DFT-r2SCAN run on Ba2Si(BF4)2F6 (No. 12) finished: E_f = -3.62 eV per atom